Simulation summary

[MACE-MPA-0 (machine-learned potential)] monoclinic Hf3WO8 (C2/m): bulk elastic modulus = 206 GPa
[MACE-MPA-0 (machine-learned potential)] monoclinic ordered Ga0.875In0.125As (Pm): bulk elastic modulus = 60 GPa
[PBEsol] tetragonal ordered Ge0.2Si0.8C (I-4): bulk elastic modulus = 214 GPa
[r2SCAN+D3(BJ)] CuPt-ordered In0.5Ga0.5Sb (R3m): bulk elastic modulus = 49 GPa